DFT results

wurtzite ZnO [P63mc], Pt on Zn's site, net spin 0 μB at charge 0 and 1 μB at charge -1, in a metastable form at charge 0; HISS (remark: such values missed their lab check); optical ionization energy (vertical) for electron detrapping from charge -1 1.64 eV; vertical emission energy for radiative hole capture at charge state -1 1.83 eV
t-phase ZrO₂ (P42/nmc) doped with 3.12% V (cation-site basis) and 1.56% N (anion-site basis), zero external stress, random alloy modelled by one Zr₃₁VO₆₃N SQS; DFT-r2SCAN (remark: not checked against measurements); shortest lattice parameter of the pseudocubic cell 5.089 angstrom; intermediate-length cell edge in the pseudocubic setting 5.089 angstrom; longest pseudocubic lattice constant 5.228 angstrom
outward diffusion of C at the Al-terminated Al3Ti(110) surface, 1.4 C atoms/nm², from its most stable site up to 2.15 Å deep to that on the surface; RPBE + harmonic transition-state theory on rescaled rev-vdW-DF2 geometries and vibrations (remark: not checked against measurements); log₁₀ rate constant (s⁻¹) at 200 °C -2.6; log₁₀ rate constant (s⁻¹) at 300 °C 0.1; log₁₀ rate constant (s⁻¹) at 400 °C 2.1
monoclinic HfO₂, Tc substitutional on Hf, charge -2, spin 1/2, about C1 symmetry, nucleus: O with 3 Hf at 2.08 to 2.12 Å, 2.66 Å from the atom with the most spin; DFT-HSE06; ¹⁷O A_iso -33.2 MHz; electron–nuclear dipolar coupling constant T for ¹⁷O (A∥ = A_iso + 2T) -5.66 MHz; ¹⁷O CQ 1.55 MHz; η_EFG 0.50; site spin magnetisation (Voronoi-cell integration) 0.041 electrons; s contribution to the site's PAW-sphere spin magnetisation 0.004 electrons
α-cristobalite SiO₂(101) with a single-silanol surface concentration of 4.9 × 10¹⁴ cm⁻², reaction O-BH2* + H2O → O-BH(OH)* + H2 (co-reactant's ligand exchange; following O-H* + BH3 → O-BH2* + H2; the grafted B is bonded to one O of the surface), 1.63 nm² surface cell; r²SCAN+rVV10; highest occupied level of the slab relative to the vacuum level after the reaction and removal of any gaseous product -7.73 eV; lowest unoccupied energy level of the product slab with respect to vacuum, without any gaseous by-product -1.09 eV; outward dipole moment change Δμ per cell after the reaction step, relative to the surface before it, excluding any gas-phase product 0.47 e Å
hydroxyl-terminated bixbyite In₂O₃(111) with 3.4 bridging OH groups per square nanometer, surface O atom (bonded to In, and to Ti of the adsorbate; 0.6 Å above the adsorbate-free surface's top heavy atom) beside the adsorbed product of the step O-H* + Ti(OiPr)4 → O-Ti(OiPr)3* + iPrOH, coverage 0.56 × 10¹⁴ cm⁻²; r²SCAN on r²SCAN+rVV10 geometries (remark: the product may have lower forms); Q_Bader of O (ground state) -1.11 e; final-state Bader charge of O, including the core-hole charge -0.70 e
Hf₀.₅Zr₀.₅O₂:K (Pca2₁, 6.25% cation-site substitution, 4.69% of O sites vacant for charge balance), zero external stress, random alloy modelled by one Hf₁₅Zr₁₅K₂O₆₁ SQS; r²SCAN+rVV10 (remark: a more distorted form of the stress-free polar phase is lower); mass per unit volume 7.810 g/cm^3; effective polar phonon frequency 303 cm⁻¹
amorphous indium-gallium oxide (1:2 In:Ga), O atom (neighbours Ga at 2.02 Å (which has 5 O), Ga at 2.04 Å (5 O), In at 2.17 Å (5 O), In at 2.24 Å (5 O); 2.66 Å from the defect) at an O vacancy holding one H (charge -1; as H on metal; the missing O was bonded to 3 In and 1 Ga; nearest metals Ga at 1.8 Å, In at 2.2 Å, In at 2.4 Å, In at 2.7 Å and Ga at 2.8 Å); HSE06 on r²SCAN geometries (remark: such values missed their lab check; a learned potential made the glass; metals trap two of the electrons, and in HSE06 such forms are almost never as stable as charge +1; includes a lasting rearrangement of the glass); electric quadrupole coupling constant C_Q of the O-17 nucleus -1.95 MHz; quadrupolar asymmetry 0.79
reaction Ru(C2H5)Cp(CO)2* → Ru(C2H5)(CO)2* + (Cp)* on Ru(0001) precovered with 5.0 O per nm², 1.59 nm² surface supercell; harmonic transition-state theory on RPBE//rev-vdW-DF2 (remark: the barrier may be too high, as the path starts above the reactants' lowest state; DFT didn't follow the whole path; may be too fast, as any rise to the separated fragments isn't counted); base-10 logarithm of the reaction probability per incident gas molecule at 300 °C, if not blocked by the layer -19.5
amorphous gallium-zinc oxide (1:5 Ga:Zn), Zn atom (bonded to 3 O; to 4 O without the defect; 1.77 Å from the defect) at an O vacancy (charge 0; the missing O was bonded to 4 Zn; nearest metals Zn at 1.3 Å, Zn at 1.7 Å, Zn at 1.8 Å, Zn at 2.9 Å and Zn at 3.5 Å); DFT-r2SCAN (remark: not checked against measurements; a learned potential made the glass; with the core hole its sign may differ); initial-state contribution to the Zn 1s binding energy shift from the average over Zn atoms in the defect-free film 0.47 eV; initial-state contribution to the Zn 1s binding energy shift, referenced to the same atom with no defect present 0.71 eV
Sb2Te3, recoiling Te atom, tetradymite structure, bonded to 3 Sb, 140-atom cell at 0 K, at r2SCAN+rVV10's lattice, kicked along [0.09 0.91 -1 0.08], 16° from pointing at a bonded neighbour, on a line that passes 0.8 Å from the Sb atom 2.9 Å ahead, one trajectory after a recoil of 17.2 eV; PBEsol on r²SCAN geometries (remark: not checked against measurements); trajectory's peak potential energy above that of the defect-free crystal 9.56 eV
anatase-phase TiO₂ in which 1 Zn and 1 W replace Ti atoms in a cell of 16 formula units, zero-stress geometry, most favorable configuration found, SG Pmm2, directions from the ideal anatase cell, a ≤ b; r²SCAN+rVV10 (remark: this method missed its lab check); soft-mode frequency along the a axis 120 cm⁻¹; soft TO mode frequency for E ∥ b 244 cm⁻¹; soft TO mode frequency for E ∥ c 324 cm⁻¹; ratio of the soft-mode dielectric strength to the ionic permittivity along a 0.26; ratio of the soft-mode dielectric strength to the ionic permittivity along b 0.61; fractional soft-mode contribution to ε_ion along c 0.16
the reaction Si3H8* → SiH3SiH2SiH2* + H* on Ni/Si-terminated NiSi(111) precovered with 1.3 iPr-amd per nm², 1.54 nm² cell, iPr-amd: N,N'-diisopropylacetamidinate; optB88-vdW//rev-vdW-DF2 (remark: not checked against measurements; an adsorbed state may be short-lived; only a state on top of the layer, and a chemisorbed one may have been missed; it may split as it lands); surface reaction energy ΔE, each adsorbate in its own cell -1.07 eV
molybdenum interstitial in amorphous CaMgSi₂O₆, ensemble mean over amorphous models, lowest-energy site in each; r²SCAN+rVV10 on r²SCAN geometries (remark: not checked against measurements; a learned potential made the glass); ε(4+/3+) − Ev 0.93 eV; ε(3+/+) − Ev 2.93 eV; ε(+/0) − Ev 3.60 eV
amorphous In-Zn oxide (In:Zn = 2:1), In atom (neighbours O at 2.11, 2.16, 2.17, 2.19, 2.22 and 2.25 Å; nearest metal In at 3.17 Å), defect-free, quenched sample 7; r²SCAN ΔSCF (remark: not checked against measurements; a learned potential made the glass); In 3d core-level shift (CLS) from the mean In binding energy in the pristine film -0.32 eV
O vacancy near the amorphous HfO₂/amorphous Al₂O₃ interface, 4.1 Å deep in the a-HfO₂ layer measured from interface 1, bonded to 3 Hf; DFT-HSE06 (remark: one site in one model; shallow levels aren't counted; a lower structure may be missing); q(EF = E_VBM), a-HfO₂ 2 e; stable charge state with the Fermi level at the conduction band minimum of a-HfO₂ -2 e